{"compound": "bare Cu(111) slab", "system": "C atom (bonded to 3 H and Al; one of 2 alike) of intact adsorbed AlMe2(OiPr), surface concentration Γ = 0.67 nm⁻²", "method": "r2SCAN ΔSCF on r2SCAN+rVV10 geometries", "remark": "not checked against measurements", "ΔBE (C 1s, adsorbate-free surface WF added) vs. C bonded to 3 H and Al in the gas-phase DMAI monomer, AlMe2(OiPr) [eV]": -1.90, "initial-state part of the C 1s shift (relative to C bonded to 3 H and Al in gaseous AlMe2(OiPr), after adding the adsorbate-free surface's work function) [eV]": 0.35, "final-state (screening) part of the C 1s shift (relative to C bonded to 3 H and Al in gaseous AlMe2(OiPr), after adding the adsorbate-free surface's work function) [eV]": -2.25}
{"compound": "the reaction SiH3CH3* → CH3* + SiH3* on Si-terminated NbSi2(10-12) precovered with 16.9 Nb per nm²", "system": "1.53 nm² cell", "method": "RPBE//rev-vdW-DF2", "remark": "the surface itself rearranges; the layer rearranges into a lower form than its reference; the layer is metastable; the clean surface was searched harder than the layer; only an estimate, as no saddle converged", "transition-state destabilisation relative to the clean surface, both energies referenced to the gas (positive = less stable) [eV]": -2.19}
{"compound": "β-ZrF4(-111)", "system": "ligand transfer F* + Ga(NMe2)3 → NMe2* + GaF(NMe2)2, which hands NMe2 to a top Zr atom (originally bonded to 6 F), 1.80 nm² cell", "method": "r2SCAN+rVV10", "equilibrium length of the newly formed N-Zr bond in the optimized product structure [Å]": 1.97}
{"compound": "(0001) surface of β-Si3N4 bearing 6.0 NH2 and 6.0 NH per nm², with 6.0 NH2 per nm² replaced by Cl", "system": "one impact of a neutral 25 eV Ar atom, at normal incidence onto a 0 K slab, aimed 0.1 Å from the highest Si, flight line 1.00 Å from Cl (1.7 Å above the top) and 0.10 Å from Si (0.1 Å below the top), depth below the top host atom, heights above it negative", "method": "r2SCAN molecular dynamics", "remark": "one trajectory, not a mean", "E_kin of the projectile at 37.6 fs [eV]": 8.54, "E_kin of the projectile at 49.6 fs [eV]": 3.70, "E_kin of the projectile at 112.5 fs [eV]": 1.50, "E_kin of the projectile at 156 fs [eV]": 1.80, "E_kin of the projectile at 177 fs [eV]": 2.08, "E_kin of the projectile at 214.5 fs [eV]": 2.34}
{"compound": "cyclo[C(CHCH)CHCHCHCH]* on Rh(100)", "method": "rev-vdW-DF2", "q_Bader(ads) [e]": -0.41, "change in work function due to adsorption of one adsorbate per 1.16 nm² [eV]": -0.83, "highest adsorbate normal-mode frequency (harmonic approximation) [cm⁻¹]": 3083}
{"compound": "cubic InAl3As4", "space_group": "P-43m", "system": "As-site O, ordered alloy, elemental reference states for all atomic chemical potentials", "method": "r2SCAN with HSE06 band edges", "remark": "not checked against measurements", "formation energy (EF = Eg/2) [eV]": -1.35, "energetically most favorable charge state, Fermi level halfway between VBM and CBM [e]": -1}
{"compound": "adsorbate-free Ru(0001) surface", "system": "ordered monolayer of the carboxylic acid C19H38O2 (R-COOH → RCOO* + ½ H2, R = octadecyl)", "method": "rev-vdW-DF2", "remark": "this kind of calculation missed its lab check", "grafting density σ with minimum energy per molecule (σ = 3.97, 4.54 or 5.29) [molecules/nm²]": 4.54}
{"compound": "fluorinated monoclinic HfO2(001), with 7.6 bridging F per nm², then modified (added HF: 0.9 per nm²)", "system": "recoil ejection of OH from the surface, COM kick to OH along the outward normal, E_recoil = 7.634 eV, 2 O-Hf bonds to slab, group's O at depth 0.96 Å from topmost atom, A_cell = 1.06 nm², T = 0 K, one run", "method": "r2SCAN molecular dynamics", "Δr_max of the slab atoms as the ejected OH comes clear [Å]": 0.34}